DFT results

At the r2SCAN with half a core hole level, an O atom (neighbours Ga at 1.90 Å (which has 5 O), Ga at 1.93 Å (5 O), Ga at 2.00 Å (5 O)) in amorphous Ga2O3 (defect-free, quenched sample 1, 1 eV broadening, energy scale calibrated to ZnO's measured peak) (remark: such values missed their lab check; a learned potential made the glass) shows an E_onset (O K-edge, σ = 0.25 Mb) of 532.65 eV, a normalized first moment of the O K-edge XAS spectrum over 528–548 eV of 539.11 eV, an O K-edge XANES peak energy (peak 1 of 4) of 534.7 eV, an energy position of oxygen K-edge XANES peak 2 of 4 of 538.6 eV, a photon energy at the 3rd of 4 O K-edge absorption maxima of 542.1 eV and an E_peak (O K-edge XAS, peak 4 of 4) of 546.9 eV. According to HSE06 ΔSCF on r2SCAN+rVV10 geometries, a C atom (in a molecule with no bond to the surface; bonded to H and 2 N; C-N 1.32 to 1.36 Å) of intact adsorbed 1,2,4-triazole on amorphous SiO₂ with 4.1 Si-CH₃ groups/nm² (areal coverage of 0.69 per square nanometer) (remark: not checked against measurements; one small patch, and a learned potential made the glass) has a core-level C 1s binding-energy shift (relative to C bonded to H and 2 N in gaseous triazole, 1.32 and 1.36 Å from its heavy neighbours) of -1.66 eV.